r2SCAN predicts that the CsCl-type RuAl(110) / about 10 Å of melt-quenched TaN / CsCl-type RuAl(110) junction (most stable of 3 small samples, stacking sequence given bottom to top, close-packed rows aligned) (remark: a learned potential made the glass) has a net Bader charge per unit area on the bottom RuAl layer of -3.4 e/nm², a σ<sub>Bader</sub>(TaN) of 5.6 e/nm² and a Q<sub>Bader</sub>/A of the upper RuAl of -2.2 e/nm².

r2SCAN gives the CsCl-type RuAl(110) / 7 atomic planes of Ti-terminated rock-salt TiN(111) / CsCl-type RuAl(110) junction (listed from the bottom up, matched at 6:10:6 surface cells, strained by up to 1.6%, each crystal's close-packed rows turned from the last one's by 19° then 19°) (remark: an idealized interface) a net Bader charge per unit area on the bottom RuAl layer of -6.3 e/nm², a σ<sub>Bader</sub>(TiN) of 12.5 e/nm² and a Q<sub>Bader</sub>/A of the upper RuAl of -6.3 e/nm².

r2SCAN predicts that the CsCl-type RuAl(110) / Si-terminated fluorite CoSi2(111) junction (listed from the bottom up, strained by up to 2.1%, each crystal's close-packed rows turned from the last one's by 9°) (remark: an idealized interface) has a net Bader charge per unit area on the bottom RuAl layer of 0.4 e/nm² and a Q<sub>Bader</sub>/A of the upper CoSi<sub>2</sub> of -0.4 e/nm².